DFT results

TiW (space group Fd-3m) by r2SCAN+SOC -> atomic volume 16 A^3/atom
LuScSe$_2$ (space group R3m) by r2SCAN+SOC -> formation energy from the elements -1.8 eV atom⁻¹
Ag$_3$ZrF$_7$ (space group Cm) by r2SCAN+rVV10 -> theoretical lowest direct band-gap energy E$_{dir}$ 2.015 eV
ordered In$_{0.25}$Al$_{0.75}$Bi (space group Cm) by GAM -> frequency of the lowest Γ-point optical mode (negative values denote imaginary frequencies) 28.44 cm-1
CsAg2YCl6 (space group R-3) by r2SCAN+SOC -> atomic volume 34 A^3/atom
Ca$_4$AsSeSCl (space group I$\bar{4}$m2), uniaxially strained by +0.5% along [100] by DFT-PBEsol (remark: doubtful) -> total (electronic + ionic) dielectric constant 13
RbK2Cu3As2 (space group R-3m) by MACE-MPA-0 (machine-learned potential) -> Hill-averaged shear modulus G$_H$ 11.20 GPa, E$_{Hill}$ 28.76 GPa, C$_{11}$ 36.86 GPa, C$_{12}$ 11.89 GPa, C$_{13}$ 15.71 GPa, C$_{33}$ 39.95 GPa
Li$_3$Tl (space group Fm$\bar{3}$m) by DFT-HSE06 (remark: without LO-TO splitting) -> ω$_{max}$(Γ) 343 cm-1
ordered In$_{0.25}$Ga$_{0.25}$Al$_{0.5}$P$_{0.75}$As$_{0.25}$ (space group Cm) by DFT-r2SCAN -> atomic volume 22 A^3/atom
CdHfN$_2$ (space group R$\bar{3}$m), -1.6% isotropic strain within the (0001) plane by r2SCAN+SOC -> theoretical lowest direct band-gap energy E$_{dir}$ 2.490 eV
HfCu$_4$Au (space group F$\bar{4}$3m), lattice parameters set to HfNi$_4$Au values by r2SCAN+rVV10 -> density of states within about 0.2 eV of the Fermi energy 0.486 states/eV per atom
sodium (Na) (space group Im$\bar{3}$m), -2.25% isotropic strain within the (111) plane by DFT-r2SCAN (remark: doubtful: the k-mesh, or the interpolation on it, may be too coarse) -> calculated density 1.042 g/cm3, maximum distance from Na to its first-shell neighbors 3.720 Å, out-of-plane strain normal to (111) 1.656 % [expt.: unstrained Na (β, bcc, Im-3m): density = 0.97 g/cm³ (293 K)]
Mo$_3$HfS$_7$Te (space group P3m1) by r2SCAN+D3(BJ) (remark: without LO-TO splitting) -> ω$_{max}$(Γ) 449 cm-1
Zn$_2$TiSnO$_6$ (space group R3) by SevenNet-0+D3(BJ) (machine-learned potential) -> frequency of the lowest Γ-point optical mode (negative values denote imaginary frequencies) 116.0 cm-1
ordered Cd$_{0.125}$Hg$_{0.375}$Zn$_{0.5}$S (space group P3m1) by DFT-r2SCAN -> atomic volume 23 A^3/atom
CdSnPAs (space group I2$_1$2$_1$2$_1$), (100)-plane biaxial strain: +2%, cell clamped out of plane by N12 (remark: without LO-TO splitting) -> ω$_{max}$(Γ) 310 cm-1
HgZn$_5$Te$_6$ (space group P3m1) by DFT-PBEsol (remark: without LO-TO splitting) -> ω$_{max}$(Γ) 198 cm-1
ordered In$_{0.6}$Ga$_{0.2}$Al$_{0.2}$P (space group R3m) by vdW-DF -> theoretical lowest direct band-gap energy E$_{dir}$ 0.913 eV
NiAlSb (space group F$\bar{4}$3m) by DFT-HSE06 -> frequency of the lowest Γ-point optical mode (negative values denote imaginary frequencies) 207.4 cm-1
Y$_2$InCu$_3$O$_6$ (space group C2/m), 8 GPa by DFT-r2SCAN -> atomic volume 14 A^3/atom
CaSr$_2$As$_2$ (space group P$\bar{3}$m1) by TASK -> hole effective mass (harmonic mean over directions) 0.489 m_0
MnNiCu2 (space group I-4m2) by DFT-PBEsol -> net magnetization 1.0 μB per atom
InBiS$_3$ (space group Pnma) by DFT-r2SCAN -> formation energy from the elements -0.6 eV atom⁻¹
cadmoselite (cadmium selenide), +1% isotropic strain within the (10$\bar{1}$0) plane by DFT-PBEsol -> ΔE vs. the undeformed cell 0.981 meV/atom, mean in-plane stress σ$_∥$ (positive = tensile) 0.694 GPa